Q: What does r²SCAN give for Pt4TaHf in C2/m, no. 12?
A: The ε′(633 nm) is 14 and the imaginary dielectric function ε_2(633 nm) is 12.

Q: What does r²SCAN give for Pd2Si (palladium silicide) in P4/nmm, no. 129?
A: The ε′(633 nm) is -3.8 and the imaginary dielectric function ε_2(633 nm) is 26.

Task: estimate the r²SCAN result for La2Pd4Zn3Ge in P-4m2.
Answer: ε′(633 nm) -6.9 and imaginary dielectric function ε_2(633 nm) 16

Task: estimate the r²SCAN result for Al2Au2AgCu2 in C2/m, no. 12.
Answer: ε′(633 nm) -13 and imaginary dielectric function ε_2(633 nm) 15

Q: What does r²SCAN give for In2Ag in Cmmm, no. 65?
A: The ε′(633 nm) is -29 and the imaginary dielectric function ε_2(633 nm) is 22.

Q: What does r²SCAN+rVV10 give for PaOTe in P4/nmm, no. 129?
A: The ε′(633 nm) is 11 and the imaginary dielectric function ε_2(633 nm) is 6.0.

Task: estimate the r²SCAN result for Zr4Pd3Pt in Pm.
Answer: ε′(633 nm) -1.2 and imaginary dielectric function ε_2(633 nm) 20

Task: estimate the r²SCAN result for GaNi3Ca3 in Cmcm, no. 63.
Answer: ε′(633 nm) -5.0 and imaginary dielectric function ε_2(633 nm) 14